According to rev-vdW-DF2, SiBrI2(ads) on Si-terminated MoSi2(112), tetragonal phase has a shortest bond from adsorbate Si to surface Si of 2.35 Å, a Br–Si bond length in the adsorbate of 2.25 Å and a Si–I bond length in the adsorbate of 2.49 Å.
According to rev-vdW-DF2, SiBrCH3 adsorbed on Si-terminated C49-TiSi2(021) (axes a < c < b) (remark: some starts fell apart, so it may be short-lived) has a shortest bond from adsorbate Si to surface Si of 2.40 Å, a C–H bond length in the adsorbate of 1.10 Å, a C–Si bond length in the adsorbate of 1.88 Å and a Si–Br bond length in the adsorbate of 2.30 Å.